Within r2SCAN, Cs3SrCu2S7C7N7 (#121) is found to have a V/N of 21.7 Å3/atom. Within r2SCAN, RuTcTi2 (#225) is found to have a V/N of 14.6 Å3/atom. Within r²SCAN+U, Mn3Ag6Cl14 (#143) is found to have a V/N of 24.1 Å3/atom. Rh2FeZr5 (#55) was studied in r2SCAN, where its V/N equals 19.2 Å3/atom. HfVInC (P-6m2) was studied in r2SCAN, where its V/N equals 15.5 Å3/atom. Within r2SCAN, LiTlMoO4 (Cm) is found to have a V/N of 17.9 Å3/atom. LiRb3Cs2I6 (#12) was studied in r²SCAN+rVV10, where its V/N equals 47.7 Å3/atom. PuSrLiBr6 (#163) was studied in r²SCAN+U, where its V/N equals 33.2 Å3/atom.